Task: estimate the DFT-r2SCAN result for lithium lanthanum fluoride (LiLaF4) (I4_1/a).
Answer: effective hole mass parallel to the ab plane 7.5 mₑ and effective mass of holes in the c direction 21 mₑ

Task: estimate the r2SCAN+rVV10 result for potassium strontium actinium telluride (KSr2AcTe4) (P2/m).
Answer: m*h (∥ [101]) 0.71 mₑ, effective hole mass parallel to b 0.79 mₑ and m*h (∥ [10−1]) 1.3 mₑ

Q: What does r2SCAN+rVV10 give for PbN2H6Br2 (C2/m)?
A: The effective mass of holes in the c direction is 1.4 mₑ, the effective hole mass parallel to b is 3.5 mₑ and the hole effective mass perpendicular to the bc plane is 4.8 mₑ.

Q: What does DFT-r2SCAN give for SrAsH (P2_1/m)?
A: The effective hole mass parallel to b is 0.43 mₑ, the hole effective mass mh* at 5° to the [10−1] axis is 0.45 mₑ and the hole effective mass mh* at 17° to the [101] axis is 0.51 mₑ.

Task: estimate the r2SCAN+rVV10 result for Cs3Na2PuBr9 (P-3m1).
Answer: effective hole mass parallel to the ab plane 1.9 mₑ

Task: estimate the DFT-r2SCAN result for rubidium samarium copper sulfide (RbSm2CuS4) (Cmcm).
Answer: hole mass along the a-axis 0.69 mₑ, effective mass of holes in the c direction 2.2 mₑ and effective hole mass parallel to b 6.6 mₑ

Task: estimate the r2SCAN+U result for LiCuMnCl4 (Imma).
Answer: effective mass of holes in the c direction 7.1 mₑ, effective hole mass parallel to b 7.2 mₑ and hole mass along the a-axis 8.8 mₑ

Q: What does r2SCAN+rVV10 give for mercury uranium chloride (HgUCl4) (C2/c)?
A: The effective mass of holes in the c direction is 0.49 mₑ, the hole effective mass perpendicular to the bc plane is 17 mₑ and the effective hole mass parallel to b is 27 mₑ.

Q: What does DFT-r2SCAN give for CuNaAsO4 (P2_1/c)?
A: The effective hole mass along a direction 6° from the a axis is 16 mₑ.

Q: What does r2SCAN+rVV10 give for CH5B9Br5Cs (P4/nmm)?
A: The effective hole mass parallel to the ab plane is 2.1 mₑ and the effective mass of holes in the c direction is 1.2 mₑ.

Q: What does r2SCAN+rVV10 give for AgTl2Br3Cl (Amm2)?
A: The hole mass along the a-axis is 0.44 mₑ, the effective mass of holes in the c direction is 0.51 mₑ and the effective hole mass parallel to b is 0.77 mₑ.

Q: What does DFT-r2SCAN give for intermetallic Sr3Sn2 (P4_32_12)?
A: The effective hole mass parallel to the ab plane is 1.1 mₑ and the effective mass of holes in the c direction is 1.5 mₑ.

Q: What does DFT-r2SCAN give for SnZnTeO6 (P-31c)?
A: The effective hole mass parallel to the ab plane is 2.7 mₑ and the effective mass of holes in the c direction is 2.3 mₑ.

Q: What does r2SCAN+U give for cobalt titanium tungsten oxide (CoTiWO6) (P-31c)?
A: The effective hole mass parallel to the ab plane is 2.0 mₑ and the effective mass of holes in the c direction is 18 mₑ.

Task: estimate the DFT-r2SCAN result for NaP4N7 (Pmn2_1).
Answer: effective mass of holes in the c direction 1.9 mₑ, hole mass along the a-axis 5.3 mₑ and effective hole mass parallel to b 14 mₑ

Task: estimate the r2SCAN+rVV10 result for C26H22Cu3N8O10 (P-1).
Answer: hole effective mass mh* at 22° to the [111] axis 1.3 mₑ and hole effective mass mh* at 2° from [001] 4.8 mₑ

Task: estimate the r2SCAN+rVV10 result for NaRbPH (P3m1).
Answer: effective hole mass parallel to the ab plane 1.5 mₑ and effective mass of holes in the c direction 3.5 mₑ

Task: estimate the r2SCAN+U result for α-Mn3O4.
Answer: effective hole mass parallel to the ab plane 6.8 mₑ and effective mass of holes in the c direction 1.6 mₑ

Q: What does DFT-r2SCAN give for Li6SeBr2Cl2 (C2/m)?
A: The hole mass along the a-axis is 2.2 mₑ and the effective hole mass parallel to b is 5.7 mₑ.

Task: estimate the r2SCAN+rVV10 result for Na2CdBr2Cl2 (Cmmm).
Answer: hole mass along the a-axis 0.56 mₑ and effective mass of holes in the c direction 1.3 mₑ

Q: What does DFT-r2SCAN give for cesium thallium vanadium oxide (Cs3TlV2O8) (P-3m1)?
A: The effective hole mass parallel to the ab plane is 4.1 mₑ and the effective mass of holes in the c direction is 3.6 mₑ.

Q: What does r2SCAN+rVV10 give for C4H8N2O3 (P2_1)?
A: The hole effective mass mh* at 11° to the [10−1] axis is 1.3 mₑ, the hole effective mass at 21° from the normal to the bc plane is 7.7 mₑ and the effective hole mass parallel to b is 8.4 mₑ.

Task: estimate the r2SCAN+rVV10 result for Li2TeO3 (C2/c).
Answer: hole effective mass mh* at 14° to the [10−1] axis 3.2 mₑ, effective hole mass parallel to b 4.0 mₑ and hole effective mass at 34° from the normal to the bc plane 8.8 mₑ

Q: What does r2SCAN+U+rVV10 give for CoPt(NH3)4(C2O4)2·4H2O (I222)?
A: The effective hole mass parallel to b is 15 mₑ and the hole mass along the a-axis is 37 mₑ.

Task: estimate the DFT-r2SCAN result for cesium chromium sulfide (CsCr3S5) (C2/m).
Answer: hole effective mass mh* at 3° from [001] 1.7 mₑ, effective hole mass parallel to b 4.2 mₑ and hole effective mass at 3° from the normal to the bc plane 6.6 mₑ

Task: estimate the r2SCAN+rVV10 result for LaBrClF (R3m).
Answer: effective hole mass parallel to the ab plane 3.1 mₑ and effective mass of holes in the c direction 0.71 mₑ

Q: What does r2SCAN+rVV10 give for C12H11N3O (P2_1)?
A: The effective hole mass along a direction 13° from the a axis is 2.7 mₑ, the hole effective mass at 13 degrees from the direction perpendicular to the ab plane is 6.1 mₑ and the effective hole mass parallel to b is 7.5 mₑ.

Q: What does r2SCAN+U give for VPO4·2H2O (P2_1/c)?
A: The hole effective mass at 13 degrees from the direction perpendicular to the ab plane is 3.6 mₑ, the effective hole mass parallel to b is 4.5 mₑ and the effective hole mass along a direction 13° from the a axis is 7.6 mₑ.

Q: What does DFT-r2SCAN give for RbHClF (Ima2)?
A: The effective mass of holes in the c direction is 2.3 mₑ and the effective hole mass parallel to b is 4.5 mₑ.

Q: What does r2SCAN+U give for ZnFeTi(PO4)3 (R3c)?
A: The effective hole mass parallel to the ab plane is 2.1 mₑ and the effective mass of holes in the c direction is 14 mₑ.

Q: What does r2SCAN+rVV10 give for ZrN2H4F2 (C2/m)?
A: The effective hole mass parallel to b is 0.36 mₑ and the hole effective mass mh* at 26° to the [101] axis is 3.4 mₑ.

Q: What does DFT-r2SCAN give for CsSiH5 (Imma)?
A: The effective mass of holes in the c direction is 1.3 mₑ, the effective hole mass parallel to b is 1.6 mₑ and the hole mass along the a-axis is 2.3 mₑ.